KNa₂P in Pmmn was studied in PBEsol, where its bulk modulus equals 17 GPa.

Within LDA, TlK₄CuO₂S in P4/mmm is found to have a bulk modulus of 34 GPa.